First-principles data

Li2PbWO6 (P4/m, no. 83); r²SCAN+rVV10; ΔE_f -1.79 eV per atom
ScBi2AlO6 (R3, no. 146); MACE-MPA-0 (machine-learned potential); ΔE_f -2.31 eV per atom
B2 RuSi; DFT (PBE); ΔE_f -0.60 eV per atom; vs expt.: RuSi (phase not stated): formation enthalpy -67 kJ/mol (298 K)
Al3PAs2 (P3m1); DFT (PBE); ΔE_f -0.54 eV per atom
Mg2Sb2O5 (P-3m1); DFT-LDA (remark: doubtful: it includes the strain energy of another functional's geometry); ΔE_f -1.94 eV per atom
In3Al3AsSb5 (P3m1, no. 156); PET-MAD-S 1.6 (machine-learned potential); ΔE_f -0.25 eV per atom
ordered GaP0.25As0.75 (Cm, no. 8); DFT (PBE); ΔE_f -0.36 eV per atom
W2MoO9 (Cmmm, no. 65); DFT (PBE); ΔE_f -2.06 eV per atom